Crystal	Symmetry	System	Theory	Remark	Result
W	Pm$\bar{3}$n, No. 223	Cl at a vacancy trap site, Cl in V_W at the preferred W site, CN = 8 W, vacancy cost included, Cl supplied by HCl with H$_{2}$ given off	r²SCAN+rVV10 on rescaled r²SCAN geometries	not checked against measurements	heat of solution without zero-point correction 5.36 eV; solution energy with zero-point vibrational energy (ZPVE) evaluated at the r2SCAN level 5.36 eV
interstitial Hf in amorphous Ta$_{75}$Si$_{25}$	-	largest interstitial voids as initial sites, relaxed, arithmetic mean over sites	DFT (r2SCAN)	not checked against measurements; a learned potential made the glass	E$_{sol}$ (ref. bulk Hf) 1.70 eV
ZrSi$_{2}$	Cmcm, No. 63	Sn$_{i}$ defect	DFT (r2SCAN)	not checked against measurements; it pushes an atom of Si off its site	dissolution energy of Sn, referenced to bulk Sn 3.83 eV
Ta$_{4}$N$_{5}$	I4/m, No. 87	Mo$_{Ta}$ defect, chemical-potential range limited by precipitation of the pure elements or by vacancies forming spontaneously, without other compounds as competing phases	PBEsol on r²SCAN geometries	not checked against measurements	dissolution energy of Mo from bulk Mo (Ta-rich) 1.77 eV; dissolution energy of Mo from bulk Mo (N-rich) -1.06 eV
single Sc impurity atom in fluorosilicate glass (FSG) (SiOF) with 7% F	-	q = +1 e, Fermi level in mid-gap, arithmetic mean over the global-minimum sites of the cells	r²SCAN+rVV10 on r²SCAN geometries	not checked against measurements; the glass is a bond-switching model	E$_{sol}$ (ref. bulk Sc) -0.95 eV; insertion energy relative to an isolated Sc atom -5.15 eV
interstitial Ge in amorphous In$_{2}$O$_{3}$	-	q = +4 e, Fermi level in mid-gap, arithmetic mean over the global-minimum sites of the cells	r²SCAN+rVV10 on r²SCAN geometries	not checked against measurements; a learned potential made the glass	E$_{sol}$ (ref. bulk Ge) -4.62 eV; insertion energy relative to an isolated Ge atom -8.67 eV
NbN	P-6m2	C trapped at a vacancy of N, C next to 6 Nb and 2 N, including the vacancy's formation, C taken from CH4 with release of H2, removed N referred to the pure element	PBEsol on rescaled r²SCAN geometries	not checked against measurements	heat of solution without zero-point correction 3.12 eV; solution energy with zero-point vibrational energy (ZPVE) evaluated at the r2SCAN level 2.59 eV
ZrB$_{2}$	P6/mmm, No. 191	O at a vacancy trap on the Zr sublattice, Zr vacancy creation plus O insertion beside 2 B, chemical potentials set by O$_{2}$ gas and pure zirconium	PBEsol on rescaled r²SCAN geometries	not checked against measurements	heat of solution without zero-point correction 5.15 eV; solution energy with zero-point vibrational energy (ZPVE) evaluated at the r2SCAN level 5.20 eV